Simulation summary

With PBE, we obtain for phosphorus substituting for sulfur (6-fold site) in FeCsS$_2$ in Imm2 (1-in-16 replacement) a calculated E$_{LUMO}$ − E$_{HOMO}$ of 0.000 eV.